DFT results

With LDA, we obtain for AgNi5Te8 [I-4m2] a density of states within about 0.4 eV of the Fermi level of 0.629 states/eV per atom. With DSH, we obtain for Cs2NiP2S6 [No. 14] a computed widest gap near the Fermi level of 4.745 eV, a computed gap between filled and empty levels of 4.745 eV and a largest spin moment on one atom of 1.808 μB. Calculations on Co substituting for Fe (site 3 of 5) in Fe10O11 [P-1] (1 in 20) with r²SCAN (remark: not the ground state) yield a substitution energy of 0.44 eV. Calculations on TiMoS2Se2 [Pm] with HSE (remark: doubtful: the average over energy may be far from the value at the Fermi level itself, and can even change the other way) yield a density of states within about 0.4 eV of the Fermi level of 0.099 states/eV per atom. Calculations on a 2D sheet of LiCrBr4 [No. 10] (2 layers) with TASK yield a largest spin moment on one atom of 3.349 μB. Calculations on Mg5La2Y [No. 139] with MS-PBEl yield a density of states within about 0.2 eV of the Fermi level of 0.885 states/eV per atom. Calculations on ordered Mg0.6Zn0.3Hg0.1S0.2Te0.8 [No. 8] with PET-MAD-S 1.6+D3(BJ) (machine-learned potential) yield a volume of 29.6 Å³/atom. Calculations on the (001) Y2CuTe surface [No. 63] (8.7 Å film) with GGA-PBEsol yield a surface energy of 1.08 J/m2. With PBEsol+DMFT, we obtain for substitutional C on the N site (site 1 of 2) in Mn2N [No. 162] (1 in 9) a largest lasting moment of a d shell in the paramagnet of 2.785 μB and a largest instantaneous moment of a d shell of 3.213 μB. With r²SCAN, we obtain for substitutional Cr on the Fe site in FeNi6Ag [No. 123] (1 in 4) a largest spin moment on one atom of 3.113 μB. With TASK, we obtain for ordered Sr0.5Ca0.5TaNO2 [No. 6] a mean electron effective mass of 0.84 m_e. Calculations on the (10-10) surface of Hf3Rh2PdAl3 [P-62m] (12.3 Å film) with BEEF-vdW yield a work function of 4.24 eV.